Computed values

With r2SCAN+rVV10, we obtain for the reaction LaCp3 → C15H14La* + H* (by C-H scission, on the surface's metal atoms; LaCp3 = tris(cyclopentadienyl)lanthanum) on clean TiN(100) (surface cell area 1.16 nm²) (remark: not checked against measurements) a reaction energy before product desorption, relative to the separated reactants of -1.32 eV. Calculations on the reaction HfCp(NMe2)3 → C11H22HfN3* + H* (by C-H scission, on the surface's metal atoms; HfCp(NMe2)3 = (cyclopentadienyl)tris(dimethylamido)hafnium) on bare cubic TaN(100), distorted (1.54 nm² cell) with optB88-vdW//r2SCAN+rVV10 (remark: r2SCAN+rVV10 missed its lab check on barriers; a structure isn't fully relaxed; its electronic state is in doubt; the ideal slab's distortion is peculiar to this cell) yield an apparent activation energy relative to the separated reactants of -2.11 eV. With transition-state theory on optB88-vdW//r2SCAN+rVV10, we obtain for the reaction O-H* + MoO2Cl2 → O-MoO2Cl* + HCl on amino-functionalized HfO2(001) (monoclinic phase, μ-NH2 coverage 3.8/nm², μ-OH coverage 3.8/nm²) (1.06 nm² surface unit cell, gas-phase pressure of 10 Pa) (remark: r2SCAN+rVV10 missed its lab check on sticking probabilities; a lower path may exist; the products lie above the transition state; the saddle may be that of another motion; the slab has a lower form; with estimated vibrations) a log10(k/s⁻¹) from the adsorbed state at 250 °C of 3.6. With HSE06-D3(BJ)//r2SCAN+rVV10, we obtain for the reaction Zr(NMe2)4 → Zr(NMe2)3* + NMe2* (Zr(NMe2)4 = tetrakis(dimethylamido)zirconium) at a full inhibitor layer of butanethiol (bound by BuSH + OH* → C4H9S* + H2O; 3.0 per nm²), less one molecule per cell, on hydroxylated ZrO2(-111) in the monoclinic phase, with 4.5 bridging OH/nm² (surface cell area 1.33 nm²) (remark: not checked against measurements; a lower path may exist; the top may be a constrained point on the way into the layer; the top of the way in, as none of the reaction's own was located) an apparent activation energy relative to the separated reactants of -1.11 eV and a ΔETS, inhibited minus uninhibited surface, each at its best site of 0.84 eV. Calculations on the reaction [C2H3O2]* + Ru(PhEt)(Et-chd) → [C2H3O2]Ru(PhEt)* + Et-chd (Ru(PhEt)(Et-chd) = (1-ethyl-1,4-cyclohexadiene)(ethylbenzene)ruthenium) at a full inhibitor layer of acetic acid (bound by AcOH → C2H3O2* + ½ H2; 6.7 per nm²) on clean Cu(111) surface (1.48 nm² surface unit cell, gas-phase pressure of 10 Pa) with transition-state theory on optB88-vdW//r2SCAN+rVV10 (remark: not checked against measurements; from a constrained structure, not a true saddle; the true top may be higher; with estimated vibrations) yield a log10(r_net / s⁻¹) per site at 150 °C, competing reactions neglected of -13.2, a log10(r_net / s⁻¹) per site at 250 °C, competing reactions neglected of -10.6 and a log10(r_net / s⁻¹) per site at 350 °C, competing reactions neglected of -8.8. With transition-state theory on r2SCAN+rVV10, we obtain for H2 adsorbed on a full inhibitor layer of 1,3-dimethylimidazol-2-ylidene (bound by IMe → C5H7N2* + ½ H2; 3.8 per nm²) on bare Ru(0001) (1.57 nm² cell) (remark: this method missed its lab check on layers' densities and losses) a log10(ν_des / s⁻¹) for desorption of the intact molecule at 250 °C of 12.3, a log10 of the molecular desorption rate constant in s⁻¹ at 150 °C of 12.7, a log10 of the molecular desorption rate constant in s⁻¹ at 250 °C of 12.6, a log10 of the molecular desorption rate constant in s⁻¹ at 350 °C of 12.6 and a log10 of the molecular desorption rate constant in s⁻¹ at 450 °C of 12.5. With ωB97M-V//r2SCAN+rVV10, we obtain for the reaction O-H* + SiH2I2 → O-SiHI2* + H2 at a full inhibitor layer of (dimethylamino)trimethylsilane (bound by SiMe3(NMe2) + H* → SiC3H9* + C2H7N; 2.8 per nm²), less one molecule per cell, on amorphous SiO2 film surface with an areal OH density of 4.1/nm² (surface cell area 1.45 nm²) (remark: not checked against measurements; a higher saddle may lie on the way; an unconfirmed saddle; one patch of a glass that a learned potential made; the slab has a lower form) an apparent activation energy relative to the separated reactants of 1.27 eV, an ETS − EIS, with the adsorbed state as initial state (IS) of 1.87 eV and a ΔETS, inhibited minus uninhibited surface, each at its best site of 0.44 eV. Calculations on the reaction [C4H11O3Si]H* + MoO2Cl2 → [C4H11O3Si]MoO2Cl* + HCl at a full inhibitor layer of butyltrihydroxysilane (bound by Si(nBu)(OH)3 → SiC4H11O3* + ½ H2; 5.2 per nm²) on clean Mo(110) surface (1.54 nm² surface unit cell, gas-phase pressure of 10 Pa) with transition-state theory on optB88-vdW//r2SCAN+rVV10 (remark: not checked against measurements; from a constrained structure, not a true saddle; the adsorbed precursor is ionized, so this holds only at about one per cell; the reference layer relaxed to a lower form; the top may be a constrained point on the way into the layer; with estimated vibrations) yield an Arrhenius activation energy of the reaction from the adsorbed state at 400 °C of 1.51 eV and a log10(k/s⁻¹) from the adsorbed state at 400 °C of 0.5. With r2SCAN+rVV10, we obtain for the reaction MoOF3* + H2 → MoHF3(OH)* on disordered RuO2 layer on Ru(0001), with 3.8 OH per nm² (a model of ruthenium's native oxide), carrying the product of O-H* + MoOF4 → O-MoOF3* + HF (surface cell area 1.57 nm²) (remark: one patch of a glass that a learned potential made) a newly formed H-O bond length in the product of 0.96 Å and a newly formed Mo-H bond length in the product of 1.71 Å. Calculations on the reaction O-H* + HfCp(NMe2)3 → O-Hf(NMe2)3* + CpH (with further changes of bonds; HfCp(NMe2)3 = (cyclopentadienyl)tris(dimethylamido)hafnium) on hydroxylated rutile SnO2(110) (4.7 terminal and 4.7 bridging OH per nm²) (1.29 nm² surface unit cell, gas-phase pressure of 10 Pa) with transition-state theory on r2SCAN+rVV10 (remark: this method missed its lab check on sticking probabilities; a higher saddle may lie on the way; a lower path may exist; an electron probably moves on adsorption; sensitive to the slab's thickness; with estimated vibrations) yield a log10 of the pre-exponential factor for the reaction from the adsorbed state in s⁻¹ at 250 °C of 10.5 and a log10(k/s⁻¹) from the adsorbed state at 250 °C of 0.7. Calculations on MoF6 adsorbed on clean Rh(111) surface (surface cell area 0.99 nm²) with transition-state theory on rev-vdW-DF2//r2SCAN+rVV10 (remark: this method missed its lab check on desorption; its electronic state is in doubt; r2SCAN+rVV10's magnetism here may be an artefact) yield a kB T² d ln k_des/dT for molecular desorption at 250 °C of 0.79 eV, a log10 of the molecular desorption rate constant in s⁻¹ at 150 °C of 6.1, a log10 of the molecular desorption rate constant in s⁻¹ at 250 °C of 7.9, a log10 of the molecular desorption rate constant in s⁻¹ at 350 °C of 9.1 and a log10 of the molecular desorption rate constant in s⁻¹ at 450 °C of 10.0. With r2SCAN+rVV10, we obtain for the reaction N-H* + Ru(PhEt)(Et-chd) → N-Ru(PhEt)(Et-chd·H)* (Ru(PhEt)(Et-chd) = (1-ethyl-1,4-cyclohexadiene)(ethylbenzene)ruthenium) on amorphous Si2N2O with 1.7 NH2, 3.4 OH and 3.4 NH per nm² (1.18 nm² cell) (remark: one patch of a glass that a learned potential made; the slab has a lower form) a dTS(H–C) of the bond formed in the reaction of 1.12 Å, a dTS(Ru–N) of the bond formed in the reaction of 3.23 Å, a dTS(N–H) of the bond cleaved in the reaction of 2.11 Å and a lower bound on the imaginary frequency of the transition state of 216 cm-1. With transition-state theory on HSE06-D3(BJ)//r2SCAN+rVV10, we obtain for the reaction C4H10O3P* + H2 → BuPO3H2 + H* at a full inhibitor layer of butylphosphonic acid (bound by BuPO3H2 + OH* → PC4H10O3* + H2O; 1.4 per nm²) on amorphous WO3 surface bearing 4.1 OH groups per square nanometer, a model of the native oxide on W metal (1.46 nm² surface unit cell, gas-phase pressure of 10 Pa) (remark: r2SCAN+rVV10 missed its lab check on layers' densities and losses; a lower path may exist; one patch of a glass that a learned potential made) an Arrhenius activation energy of the reaction from the adsorbed state at 250 °C of 2.17 eV, a log10(k/s⁻¹) from the adsorbed state at 250 °C of -10.4, a log10 of the back-reaction rate constant in s⁻¹ at 250 °C of 2.9 and a log10 γ (γ = reaction probability per collision) at 250 °C of -23.7. With HSE06-D3(BJ)//r2SCAN+rVV10, we obtain for the reaction O-H* + HfCp(NMe2)3 → O-Hf(NMe2)3* + CpH (HfCp(NMe2)3 = (cyclopentadienyl)tris(dimethylamido)hafnium) on OH/H-terminated Si(100)-(2×1) (one of each per dimer, all OH on the same side of the dimer row) (surface cell area 1.18 nm²) (remark: r2SCAN+rVV10 missed its lab check on barriers; a higher saddle may lie on the way; a lower path may exist) an ETS − EIS, with the adsorbed state as initial state (IS) of 1.11 eV and an apparent activation energy relative to the separated reactants of 0.06 eV. Calculations on MoO2Cl2 adsorbed on a full inhibitor layer of pinacolborane (bound by HBpin + H* → BC6H12O2* + H2; 2.7 per nm²) on amorphous Al2O3 film surface with an areal OH density of 7.2/nm² (1.11 nm² surface unit cell, gas-phase pressure of 10 Pa) with transition-state theory on optB88-vdW//r2SCAN+rVV10 (remark: not checked against measurements; one patch of a glass that a learned potential made; the slab has a lower form; with estimated vibrations) yield a log10 θeq of the intact molecule at 400 °C, neglecting reactions of -7.6. With r2SCAN+rVV10, we obtain for the reaction HfI4 → HfI3* + I* at a full inhibitor layer of aniline (bound by aniline → C6H6N* + ½ H2; 2.7 per nm²) on clean W(110) surface (surface cell area 1.48 nm²) (remark: not checked against measurements) a reaction energy before product desorption, relative to the separated reactants of -1.71 eV.